[r²SCAN+rVV10//rev-vdW-DF2] conversion of adsorbed Ru(acac)3 into adsorbed Ru(CH3C(O)CHC(CH2)O)(acac)2 plus adsorbed H on Ru(0001) covered beforehand with 15.7 Si per nm², 1.59 nm² cell, acac: acetylacetonate (remark: the same calculation in rev-vdW-DF2 missed its lab check on clean surfaces' barriers; the search may have missed a lower arrangement of the layer; it binds differently on the clean surface; the clean surface's cell may differ in width): change in apparent activation energy relative to the clean surface, both measured from the gas phase = 3.09 eV
[rev-vdW-DF2] the reaction SiIOCH(CH3)2* → CH3CH(CH3)O* + SiI* on Si/Ti-terminated C54-TiSi2(131) (axes a < b < c) (remark: not checked against measurements): reaction energy relative to isolated adsorbed species, without coadsorbate interactions = -0.31 eV
[PW6B95-D3(BJ)//ωB97X-D3(BJ)] reactant complex (RC) for the ligand-exchange reaction GeCl3CH3 + Al(CH3)3 → GeCl2(CH3)2 + Al(CH3)2Cl in the gas phase, singlet state (remark: not checked against measurements): H(298 K) − ΣH(free reactants, 298 K) = -29.5 kJ/mol
[r²SCAN+rVV10] clean Mo(110), band of the skeletal bend at CH bonded to two C and three Mo (mixed with the symmetric Mo-C stretch of CH bonded to two C and three Mo; the 4th highest in wavenumber of 5 such; one mode per cell) at the reacting site after the step Pt(MeCp)Me3 → Pt(MeCp)Me2* + Me*, A_cell = 1.1 nm² (remark: other bonds also changed, which the equation doesn't show; the product may have lower forms): relative weight of the specified vibration in the band = 22 %